Crystal, Symmetry, System, Method, Result
Mg2Ga2Te2Se3, P-3m1, -, SevenNet-l3i5+D3(BJ) (machine-learned potential), elastic stiffness constant C44 7.75 GPa; Poisson's ratio (Voigt–Reuss–Hill average) 0.357
Cu4ReTe3Se, Cm, on the lattice of Cu4MnTe3Se, DFT-HSE06, net magnetic moment μ 0.33 Bohr magnetons per atom
vanadium nickel nitride V₃NiN, "Pm3̄m, No. 221", on the lattice of V3PtN, BEEF-vdW, density of states within about 0.2 eV of the Fermi energy 1.073 states/eV per atom; shear modulus (VRH average) 79.07 GPa; Young's modulus (Voigt–Reuss–Hill average) 207.4 GPa; elastic stiffness constant C11 325.2 GPa; elastic stiffness constant C12 112.6 GPa; elastic stiffness constant C44 64.76 GPa
strontium gold cadmium germanide SrAuCdGe₂, "I4̄m2, No. 119", -, MACE-MPA-0 (machine-learned potential), shear modulus (VRH average) 23.42 GPa; Young's modulus (Voigt–Reuss–Hill average) 62.10 GPa; elastic stiffness constant C11 97.51 GPa; elastic stiffness constant C12 28.36 GPa; elastic stiffness constant C13 48.08 GPa; elastic stiffness constant C33 91.01 GPa
luzonite Cu₃AsS₄, -, at 3 GPa, DFT (LDA), density of states within about 0.2 eV of the Fermi energy 0.095 states/eV per atom
Rb2BaIrO4, P-4m2, -, DFT-r2SCAN, formation energy -1.72 eV atom⁻¹
intermetallic Sc₂OsAu, "P4/mmm, No. 123", -, DFT-PBEsol, density of states within about 0.2 eV of the Fermi energy 0.461 states/eV per atom; mean magnitude of the group velocity on the Fermi surface 5.848 10⁵ m/s; shear modulus (VRH average) 56.52 GPa; Young's modulus (Voigt–Reuss–Hill average) 149.4 GPa; elastic stiffness constant C11 236.4 GPa; elastic stiffness constant C12 93.78 GPa
tantalum niobium vanadium nitride TaNb₂VN₄, "Pmm2, No. 25", at 6 GPa, DFT-r2SCAN, calculated electronic band gap 0.00 eV